DFT results

| compound | symmetry | theory | result |
|---|---|---|---|
| CaTiF6 | R-3 | HLE17 | strong-absorption onset (α = 10 μm⁻¹) 5.074 eV; R(589 nm) 4.081 %; 589 nm refractive index 1.506; extinction coefficient at 589 nm 0.000; 193 nm refractive index 1.210; extinction coefficient at 193 nm 0.181 |
| Ni₂Ti₂Zn₃ | C2/m, monoclinic | vdW-DF-cx | mean density of states in a window of roughly ±0.2 eV centred on EF 0.644 states/eV per atom |